First-principles data

LiRh6SiP3 (P-6m2) by linear response in PBEsol -> electron-phonon coupling constant λ 0.43
Na₂LiPS₄ (I4̄2m) by r2SCAN+rVV10 -> piezoelectric d coefficient for hydrostatic loading 0.0 pC/N, largest shear component of the piezoelectric tensor dij 70.6 pC/N, highest piezoelectric coupling k² for thickness-shear vibration 36.0 %
Cs₂AgAlAs₂ (Ibam) by r2SCAN -> E_f -0.6 eV atom⁻¹
K₃AgTe₂ (Ibam) by r2SCAN+rVV10 -> cell volume per atom 42 A^3/atom
Y₂Se₃ (Cmcm) by HSE06 -> calculated VBM–CBM gap 1.2 eV
Ta₂O₅ (I4₁/amd), temperature: 300 by PET-MAD, anharmonic (SCPH), static frequency at 300 K, on a structure that the potential relaxed and DFT didn't -> static frequency of the lowest Γ-point optical phonon at 300 K from SCPH with a machine-learned potential 31 cm⁻¹
IrSiAs₃ (P2₁) by r2SCAN -> E_f -0.3 eV atom⁻¹
LaGaSiO (P4/nmm) by r2SCAN -> crystallographic density Dx 5.42 g/cm^3, E_coh 5.29 eV atom⁻¹, DOS at EF 0.124 per eV per atom
TlAlTiO4 (Imm2) by r2SCAN -> DOS effective mass of electrons mde 0.62 m₀, effective electron mass mn* in the direction of lowest mass 0.52 m₀, effective electron mass mn* in the direction of largest mass 0.81 m₀, CB to CB+1 separation ΔE at the CBM k-point 0.69 eV, hole density-of-states effective mass 10.40 m₀, mh* along the lightest direction 4.07 m₀
Ba₂ZnCl₆ (P6̄2m) by r2SCAN+rVV10 -> total magnetic moment per atom 0.0 μ_B/atom
NdTbO₃ (P3m1) by r2SCAN -> crystallographic density Dx 7.98 g/cm^3, formation energy with respect to competing phases 34 meV/atom
V2Ru (I4/mmm) by r2SCAN -> plasma energy ħω_p (r2SCAN) 5.75 eV, r2SCAN square-wire resistivity ρ (w = 8 nm, T = 300 K) 21.7 μΩ cm, phonon-limited resistivity at 77 K from the Ziman formula (r2SCAN) 0.95 μΩ cm, phonon-limited (1/ρ)(dρ/dT) at T = 300 K from r2SCAN 0.40 % per K, Drude mean free time of electrons at 300 K from the r2SCAN functional 13.1 fs, maximum-to-minimum directional resistivity ratio 1.32